First-principles data

When lithium metaarsenite in P21/c is calculated with r2SCAN+rVV10, the first-neighbor distance r(As–O) is 1.71 angstrom and the first-neighbor distance r(Li–O) is 1.92 angstrom.
We ran DFT (r2SCAN) on TlErCr2O8 in P-3m1 and found that its ΔHf is -2.23 eV per atom.
When Hg3ZrS2F6 in P-3m1 is calculated with DFT (r2SCAN), the modulus of rigidity is 14.3 GPa, the Young's modulus is 37.5 GPa, the Poisson's coefficient ν is 0.31, the crystallographic density Dx is 6.34 g/cm³, the incompressibility K is 27.7 GPa and the universal elastic anisotropy (AU) is 1.6.
We ran DFT (r2SCAN) on Zr2IrPt in Pmc21 and found that its σ_abs/V for a small spherical nanoparticle in water at λ = 400–700 nm is 11 μm²/μm³ and its σ_abs/V for a small spherical nanoparticle in water at λ = 700–1350 nm is 5.8 μm²/μm³.
We ran DFT (r2SCAN) on AgGa5Al2 in P1 and found that its second-order elastic constant C44 is 24.1 GPa, its second-order elastic constant C55 is 25.6 GPa, its second-order elastic constant C66 is 18.4 GPa, its second-order elastic constant C14 is -4.8 GPa, its second-order elastic constant C15 is 0.8 GPa and its second-order elastic constant C16 is 7.1 GPa.
We ran r2SCAN+rVV10 shifted to the HSE06 gap on Tl3BeCl5 in I4/mcm and found that its lowest photon energy with direct absorption coefficient α_dir ≥ 1 μm⁻¹ is 4.65 eV, its computed excess of the optical onset over the energy gap is 0.20 eV, its lowest photon energy with direct absorption coefficient α_dir ≥ 10 μm⁻¹ is 5.05 eV, its direct optical absorption coefficient α at λ = 589 nm is 0.00 per μm and its ideal solar cell efficiency for a 0.5 μm thick absorber with direct absorption only is 0.0 %.
When lanthanum phosphate in Pnma is calculated with DFT (r2SCAN), the computed Eg (direct) is 5.09 eV. Experimentally, LaPO4 (P21/c) has a band gap of 8.7 eV.
When LuCuAs2 in P4/nmm is calculated with DFT (r2SCAN), the σ_abs/V for a small spherical nanoparticle in water at λ = 400–700 nm is 16 μm²/μm³ and the σ_abs/V for a small spherical nanoparticle in water at λ = 700–1350 nm is 5.8 μm²/μm³.
When Pd2Pt3Ga8 in Cmmm is calculated with DFT (r2SCAN), the average Pd Bader charge is -0.88 e, the average Pt Bader charge is -1.07 e and the average Ga Bader charge is 0.62 e.
We ran DFT (r2SCAN) on Y6RuIr5 in Immm and found that its ΔHf is -0.79 eV per atom.
We ran r2SCAN+rVV10 on Ca2ScZrSb4 in P2/m and found that its orbital-resolved DOS at EF for Ca 3d (eV⁻¹ per Ca atom) is 0.13, its orbital-resolved DOS at EF for Sc 3d (eV⁻¹ per Sc atom) is 0.18, its orbital-resolved DOS at EF for Zr 4d (eV⁻¹ per Zr atom) is 0.23, its orbital-resolved DOS at EF for Sb 5s (eV⁻¹ per Sb atom) is 0.004 and its orbital-resolved DOS at EF for Sb 5p (eV⁻¹ per Sb atom) is 0.35.
When LiAg5Br2Cl4 in Amm2 is calculated with r2SCAN+rVV10, the Vzz(Li) is -0.031 ×10²¹ V/m², the asymmetry parameter of the electric field gradient at Li is 0.25, the magnitude of the Li quadrupole coupling constant is 0.030 MHz, the frequency of the uppermost Li NQR line is 0.015 MHz, the Vzz(Br) is -14.1 ×10²¹ V/m² and the asymmetry parameter of the electric field gradient at Br is 0.57.
When KBaPSe4 in Pnma is calculated with r2SCAN+rVV10, the first-neighbor distance r(P–Se) is 2.20 angstrom, the first-neighbor distance r(Ba–Se) is 3.24 angstrom and the first-neighbor distance r(K–Se) is 3.49 angstrom.
When Y4RuGa in C2/c is calculated with DFT (r2SCAN), the ρλ along the worst axis is 39.0 ×10⁻¹⁶ Ω m² and the degree of transport spin polarisation is -11 %.
We ran DFT (r2SCAN) on Sc3Co in Cmcm and found that its computed VBM–CBM gap is 0.00 eV.
When Ra2PaF11 in Ibam is calculated with DFT (r2SCAN), the ΔHf is -3.49 eV per atom.
When C2H6N6 in P21/c is calculated with r2SCAN+rVV10 shifted to the HSE06 gap, the lowest photon energy with direct absorption coefficient α_dir ≥ 1 μm⁻¹ is 5.29 eV, the computed excess of the optical onset over the energy gap is 0.02 eV, the lowest photon energy with direct absorption coefficient α_dir ≥ 10 μm⁻¹ is 5.29 eV, the direct optical absorption coefficient α at λ = 589 nm is 0.00 per μm and the ideal solar cell efficiency for a 0.5 μm thick absorber with direct absorption only is 0.0 %.
We ran DFT (r2SCAN) on CrCu4Sn in F-43m and found that its orbital-resolved DOS at EF for Cr 3d (eV⁻¹ per Cr atom) is 0.43, its orbital-resolved DOS at EF for Cu 3d (eV⁻¹ per Cu atom) is 0.067, its orbital-resolved DOS at EF for Sn 5s (eV⁻¹ per Sn atom) is 0.084 and its orbital-resolved DOS at EF for Sn 5p (eV⁻¹ per Sn atom) is 0.34.
When Sr2CaO3 in Fddd is calculated with GW (G₀W₀@r2SCAN), the computed VBM–CBM gap is 5.83 eV.
When Lu15YO24 in C2 is calculated with hybrid DFT (HSE06), the computed Eg (direct) is 5.35 eV, the bandgap calculated with spin–orbit coupling (SOC) is 5.32 eV and the computed smallest same-k valence-to-conduction gap with SOC is 5.32 eV.
We ran DFT (r2SCAN) on ScMnGa5 in P4/mmm and found that its V/N is 16.8 Å³/atom.
When La2Au4GeSi3 in P-4m2 is calculated with DFT (r2SCAN), the bulk modulus B0 is 113 GPa.
We ran DFT (r2SCAN) on CaAlGe in Pnma and found that its orbital-resolved DOS at EF for Ca 3d (eV⁻¹ per Ca atom) is 0.32, its orbital-resolved DOS at EF for Al 3p (eV⁻¹ per Al atom) is 0.23, its orbital-resolved DOS at EF for Ge 4s (eV⁻¹ per Ge atom) is 0.053 and its orbital-resolved DOS at EF for Ge 4p (eV⁻¹ per Ge atom) is 0.15.
When NbNiRuRh in Pmmm is calculated with DFT (r2SCAN), the 4d-projected electron count per Rh site in the occupied bands is 8.2 and the occupied Rh 4d band center relative to the Fermi level is -3.20 eV.